Calculated properties

A Ga atom (bonded to 5 O; 3.92 Å from the defect) at an O vacancy (charge 0; the missing O was bonded to 1 Ga and 2 Zn; nearest metals Ga at 1.5 Å, Zn at 1.5 Å, Zn at 2.2 Å, Ga at 3.2 Å and Ga at 3.6 Å) in amorphous InGaZnO4 was studied in HSE06 on r2SCAN geometries (remark: such values missed their lab check; a learned potential made the glass), where its quadrupole coupling C_Q of ⁷¹Ga equals 21.6 MHz.